r2SCAN meta-GGA gives CaIrZn2 [Cmcm] an imaginary part of the interband dielectric function at 0.5 eV of 52, an imaginary part of the interband dielectric function at 0.75 eV of 39, an imaginary part of the interband dielectric function at 1 eV of 33, an imaginary part of the interband dielectric function at 1.25 eV of 26, an imaginary part of the interband dielectric function at 1.5 eV of 23 and an imaginary part of the interband dielectric function at 2 eV of 25.

r2SCAN meta-GGA gives Sr2Ba3Si2N6 [C2/c] a modulus of rigidity of 34.4 GPa, a Young's modulus of 90.4 GPa, a ν of 0.31, a calculated density of 5.11 g/cm^3, a bulk modulus of 79.7 GPa and a universal anisotropy of 0.64.

r2SCAN meta-GGA gives VNb2 [I4/mmm] a net magnetization of 0.00 μ_B/atom.

r2SCAN meta-GGA gives Zr2Rh2Ag [P4/mbm] an average Bader charge of Zr of 1.64 e, an average Bader charge of Rh of -1.43 e and an average Bader charge of Ag of -0.42 e.

r2SCAN meta-GGA gives Pt4La3Ge4 [Immm] an imaginary part of the interband dielectric function at 3 eV of 10 and an imaginary part of the interband dielectric function at 5 eV of 9.0.

r2SCAN meta-GGA predicts that Ga2AgSc3 [P-3m1] has an average QTAIM atomic volume of Sc of 12.2 Å3, an average QTAIM atomic volume of Ag of 25.8 Å3 and an average QTAIM atomic volume of Ga of 26.4 Å3.

r2SCAN+rVV10 predicts that La2Te5O13 [P-1] has an in-plane effective electron mass m*_e,∥ of 2.3 m_0, a conduction-band density-of-states effective mass of 2.9 m_0, an effective density of states in the conduction band at 300 K of 1.3e+20 cm^-3, an energy separation to the next conduction band of 0.14 eV, a hole effective mass of 3.5 m_0 and an in-plane hole mass of 3.4 m_0.

r2SCAN with spin–orbit coupling predicts that Sr2H3B5O11 [C2] has a spin-orbit-induced spin splitting in the valence band of 6 meV and a spin splitting of the conduction band of 0.00 meV.